First-principles data

With RPBE on r2SCAN geometries, we obtain for iron diffusion via vacancies in orthorhombic iridium monosilicide [No. 62] (on Ir's site, paired with a vacancy of Ir, axes b < a < c) (remark: not checked against measurements; an upper bound; activation energies built on it missed their lab check) a migration barrier (along [010]) of 2.58 eV, a upper bound on the migration barrier (within the (100) plane) of 2.75 eV, a upper bound on the migration barrier (in all three dimensions) of 2.88 eV and a top of the highest hop in which the guest moves (above the lowest guest-vacancy pair) of 2.36 eV.
Calculations on an O atom (bonded to 1 In, 1 Ga and 1 Zn; 3.82 Å from the defect) at an O vacancy with one H 2.3 Å away (charge -1; as H on metal; the missing O was bonded to 3 In; the metals nearest to the vacant site are In at 1.5 Å, In at 1.9 Å, In at 2.3 Å, In at 3.1 Å and In at 3.5 Å) in amorphous In-Ga-Zn-O (In:Ga:Zn = 10:1:1) with HSE06 on r2SCAN geometries (remark: such values missed their lab check; a learned potential made the glass; it may ionize in a larger cell; metals trap two of the electrons, and in HSE06 such forms are almost never as stable as charge +1) yield a quadrupole coupling C_Q of ¹⁷O of 5.22 MHz.
Calculations on the Se_Si-Ni_i complex in diamond cubic elemental silicon [No. 227] (net spin 0 μB at charge +2 and 1 μB at charge +1) with r2SCAN (remark: such values missed their lab check) yield an emission width at 0 K (electron capture at charge +2) of 0.07 eV and an emission width at 0 K (hole capture at charge +1) of 0.07 eV.
Calculations on an O atom (bonded to 4 In; 3.83 Å from the defect) at interstitial H (charge -1; as a hydroxyl; nearest metals Ga at 2.3 Å, In at 2.3 Å, In at 2.6 Å, In at 2.9 Å and Ga at 2.9 Å) in amorphous In-Ga-Zn-O (In:Ga:Zn = 3:2:1) with r2SCAN (remark: such values missed their lab check; a learned potential made the glass; it may ionize in a larger cell; metals trap two of the electrons, and in HSE06 such forms are almost never as stable as charge +1) yield a quadrupole coupling C_Q of ¹⁷O of -2.18 MHz and a field-gradient asymmetry η of 0.48.
With harmonic transition-state theory on optB88-vdW//rev-vdW-DF2, we obtain for the SiCl3-elimination step cyclo[C(CH3)(SiCl3)CHCHCHCH]* → (MeCp)* + SiCl3* on an Si-terminated ZrSi2(021) slab (cell axes ordered c < a < b) (remark: the same calculation in rev-vdW-DF2 missed its lab check on barriers; further bonds break past the saddle) a log10 of the forward rate constant in s⁻¹ (200 °C) of 0.5, a log10 of the forward rate constant in s⁻¹ (300 °C) of 3.0, a log10 of the forward rate constant in s⁻¹ (400 °C) of 4.8, a log10 of the backward rate constant in s⁻¹ (300 °C, per site at unit coverages) of -7.3 and a log10 of the reaction probability per collision from the gas (300 °C) of -5.7.
With r2SCAN-D4/SMD//B3LYP-D4, we obtain for the aqueous reaction HF + ZrF3(OSi(OH)3) → Si(OH)4 + ZrF4 (undissociated molecules at 1 mol/L in pure water, no explicit solvent) (remark: checked against only a few measurements; the continuum hydrates HF too weakly) a Gibbs energy of reaction at 25 °C of -42.7 kJ/mol.
Calculations on a Si atom (bonded to 4 O) of intact adsorbed Si(OMe)4 on pristine copper (111) substrate (coverage 1.14 per nm²) with r2SCAN ΔSCF on r2SCAN+rVV10 geometries (remark: not checked against measurements) yield an initial-state part of the Si 2p3/2 shift (relative to Si bonded to 4 O in gaseous Si(OMe)4, after adding the adsorbate-free surface's work function) of 1.81 eV.
With r2SCAN+rVV10, we obtain for a 16-formula-unit rock-salt MgO cell with 2 B on the Mg sublattice and 1 empty Mg site (lowest arrangement found, stress-free, space group Fmm2) (remark: not checked against measurements) a mean bond length of Mg of 2.073 Å, a shortest bond of Mg of 1.962 Å, an effective coordination number of Mg of 5.5, a largest displacement of Mg from its ideal site of 0.30 Å, a mean bond length of B of 1.396 Å and a shortest bond of B of 1.382 Å.
With one-shot HSE06 on r2SCAN+rVV10 orbitals and geometries, we obtain for a freestanding (001)-oriented tetragonal Hf0.5Zr0.5O2 (P42/nmc) thin film with a thickness of 6 cation layers (indexed on a 3.6 × 3.6 × 5.2 Å cell, Hf and Zr in alternate planes, with 2 × (O replaced by 2 F) on each face per 26 Å² cell) (remark: not checked against measurements; the bare film is only metastable; it may have no barrier to the lower form; only metastable) an energy change from the bare film (per O replaced by 2 F, taking up HF and giving off H2O, negative if favorable) of -1.703 eV and a change in ionisation energy from the bare film (from the bulk band edge, mean of both faces) of 0.50 eV.
With LDA on PBEsol geometries, we obtain for randomly distributed O interstitials in hexagonal vanadium disilicide [No. 180] (5.8 per 100 lattice sites, begun with parallel moments) (remark: the interstitials may not be on their most stable site; not fully relaxed) a mean size of an atom's magnetic moment of 0.00 μB and a largest size of an atom's magnetic moment of 0.05 μB.
Calculations on anatase TiO2 co-doped with 1 Dy on Ti and 1 F on O sites per 16 formula units (lowest arrangement found, stress-free, space group Pm, the ideal anatase cell's axes a ≤ b, single domain at 0 K and fixed strain) with PBEsol (remark: the same calculation in r2SCAN+rVV10 missed its lab check; functionals give different space groups; the cell is polar, so this may be a frozen ferroelectric's response) yield a mean static permittivity of 50.9, a static permittivity along a of 55.3, a static permittivity along b of 69.4 and a static permittivity along c of 27.9.
With r2SCAN-D4/SMD//B3LYP-D4, we obtain for the aqueous cleavage of the Si-O bond of SiF3-OSi(OH)3 (a cluster model of SiO2) by water (6 further explicit waters, in pure water, associative path) (remark: this method missed its lab check) a Gibbs energy of the product complex relative to the separated reactants (25 °C) of -8.2 kJ/mol.
With r2SCAN, we obtain for Li on Ga's site next to Si on Ga's site in β-Ga2O3 [C2/m] (charge -1, on the Ga site with 4 O at 1.84 to 1.87 Å and the Ga site with 6 O at 1.94 to 2.07 Å, atom: Li with 6 O at 2.00 to 2.25 Å, part of the defect) a Bader charge of Li (ground state) of 0.87 e.
Calculations on cubic elemental ruthenium [No. 225] (in tension along [210], other stresses relaxed) with r2SCAN (remark: past the first instability in r2SCAN) yield a volume change (at 20% tensile strain) of 8.0 %.
Calculations on the band of the antisymmetric Si-Cl stretch of Cl bonded to Si (3 modes per cell) at the reacting site after the step O-SiMe3* + Si2Cl6 → O-Si(SiCl3)Cl2* + SiMe3Cl (earlier: SiMe3(NMe2) binds at O-H and loses NMe2 as HNMe2; SiCl3 = trichlorosilyl) on α-cristobalite SiO2(101) surface with 4.9 single silanol groups per nm² (1.6 nm² cell) with r2SCAN+rVV10 (remark: not checked against measurements; the product may have lower forms) yield an infrared intensity (per cell, field normal to the surface) of 83 km/mol.
With r2SCAN, we obtain for lanthanum interstitial in amorphous W4N (relaxed from the largest voids, mean over sites) (remark: this method missed its lab check; a learned potential made the glass; other atoms move most in some hops; single hops understate the barrier to diffusion) a barrier of the easiest single hop of 2.92 eV and a solution energy at the easiest hop's saddle (against bulk La) of 5.70 eV.
Calculations on the second intermediate in the aqueous cleavage of the Si-Si bond of SiH(OSiH3)(SiH3)-SiH3 (a cluster model of silicon's native oxide) by water (helped by H3PO4) (3 further explicit waters, etchant at 1 mol/L, associative path; at this point: with the bond broken and a new group on the center) with B3LYP-D4/C-PCM yield a Si-Si distance (bond to the leaving group) of 3.962 Å.
With rev-vdW-DF2, we obtain for Al(C2H5)Cl2* → AlCl2* + C2H5* on Al/Ru-terminated RuAl(110) (remark: this method missed its lab check) an activation barrier from the adsorbed reactant of 0.41 eV and an energy of the transition state relative to the gas-phase reactant of -1.96 eV.
Calculations on the gas-phase dissociative ionization e⁻ + AsCl2(hmds) → AsCl(hmds)⁺ + Cl + 2 e⁻ (hmds: bis(trimethylsilyl)amido) with r2SCAN-D4//ωB97X-D3(BJ) (remark: not checked against measurements) yield a thermochemical threshold energy at 0 K of 9.91 eV.
With PBEsol ΔSCF on r2SCAN+rVV10 geometries, we obtain for a C atom (in C7H19N2Sn; bonded to 3 H and C; one of 2 alike) of the adsorbed product of the step O-H* + Sn(iPr)(NMe2)3 → O-Sn(iPr)(NMe2)2* + HNMe2 on ZnO(0001) (wurtzite, hydroxylated, 5.6 bridging OH/nm²) (coverage 0.92 per nm²) (remark: not checked against measurements; the slab has an unscreened polarization field; the product may have lower forms) a core-level C 1s binding-energy shift (relative to C bonded to 3 H and C in gaseous Sn(iPr)(NMe2)3) of -1.57 eV.
Calculations on Al on Hf's site next to Si on Hf's site in monoclinic HfO2 [P21/c] (charge 0, spin 1/2, about C1 symmetry, nucleus: Al with 6 O at 1.86 to 2.01 Å, part of the defect, 4.95 Å from the atom with the most spin) with HSE06 (remark: a lower, rearranged state exists) yield a quadrupole coupling eQVzz/h of ²⁷Al of 5.92 MHz, a field-gradient asymmetry η of 0.49 and a net spin on the atom (in its Voronoi cell) of 0.000 electrons.
Calculations on N on B's site in h-BN [P63/mmc] (net spin 0 μB at charge 0 and 1 μB at charge -1) with r2SCAN (remark: the same atoms are lower as another defect; from an extrapolated curve; such values missed their lab check) yield a relaxation energy (charge -1, from the geometry of charge 0) of 1.92 eV.
With TASK, we obtain for interstitial H close to the interface of HfO2 on the In-terminated (001) surface of InP (4.3 Å into the amorphous HfO2 from interface 1, the upper cation-terminated (001) face of InP against HfO2, bonded to 1 O at charge +1, bonded to 3 Hf at charge -1) (remark: one site in one model; one charge is only metastable; includes a wider rearrangement of the stack; its depth differs with its charge; the same calculation in HSE06 missed its lab check) a transition level above valence band of InP (+1/-1) of 1.89 eV.
Calculations on Ba5Ti4O13 in the Ruddlesden-Popper structure (stress-free) with HSE06 on r2SCAN+rVV10 geometries (remark: not checked against measurements) yield an energy relative to 4 perovskite BaTiO3 + 1 rock-salt BaO of -401.4 meV per formula unit.